{"compound": "scheelite-type neodymium arsenate", "method": "DFT (r2SCAN)", "density [g/cm³]": 6.16, "energy above competing phases [meV/atom]": -187}
{"compound": "ε-bismuth(III) oxide", "method": "DFT (r2SCAN)", "density [g/cm³]": 8.51, "energy above competing phases [meV/atom]": -40, "cohesive energy [eV/atom]": 3.90, "experiment": "Bi2O3 (P21/c): cohesive energy = 1735.6 kJ/mol (298 K, enthalpy of atomisation at 298.15 K); Bi2O3 (α (bismite), P21/c): density = 9.371 g/cm³ (X-ray)"}
{"compound": "Zn3GaAlO6", "space_group": "R3m", "method": "DFT (r2SCAN)", "density [g/cm³]": 5.48, "energy above competing phases [meV/atom]": 74, "cohesive energy [eV/atom]": 4.62}
{"compound": "Ag2 Be1 Ge1 Se4", "space_group": "I-4, No. 82", "method": "DFT (r2SCAN)", "density [g/cm³]": 5.53, "energy above competing phases [meV/atom]": 7, "cohesive energy [eV/atom]": 3.35}